crystal & space group & functional & remark & energy relative to the Pmm2 order with 57% unlike pairs [meV/atom] \\
\hline
ZnMg3SeS2Te & Fmm2 & Hartree-Fock & doubtful: it includes the strain energy of another functional's geometry & -9.427 \\